{"compound": "gas-phase ligand-exchange reaction GeCl3CH2CH3 + Zn(C2H5)2 → GeCl2(CH2CH3)2 + Zn(C2H5)Cl", "method": "ωB97X-D3(BJ)", "Ge-C bond length in the first product (bond formed by the reaction) [Å]": 1.93, "Mayer bond order between the newly bonded Ge and C atoms in the first product": 1.04, "Hirshfeld atomic charge of germanium in product 1 [e]": 0.42, "Zn-Cl bond length in the second product (bond formed by the reaction) [Å]": 2.11, "Zn-Cl Mayer BO (bond formed, product 2)": 1.02, "Hirshfeld charge on Zn in the second product [e]": 0.50}